compound; space group; case; functional; lowest zone-center optical phonon frequency (negative if imaginary) [1/cm]
AuAgBa2Sb2; P-6m2, no. 187; -; PBEsol; 46.40
Sr4SiGeO8; F222, no. 22; strained +2.25% in shear between [100] and [001]; HSE06; 72.39
PdMn2Ti3; P4/mmm, no. 123; same cell size and shape as Hf3Mn2Pd; r2SCAN; 74.77
AlGa3P2As2; Fmm2, no. 42; -; PBEsol; 88.49